{"formula": "Ba2HfZrTe6", "sg": "P-3m1", "case": "at 3 GPa", "xc": "DFT (PBE)", "volume [Å³ per atom]": 32.4}
{"formula": "NaTl", "sg": "Fd3̄m", "xc": "LDA+SOC", "density of states within about 0.2 eV of the Fermi level [states/eV per atom]": 0.303, "mean Fermi velocity [10⁵ m/s]": 5.336}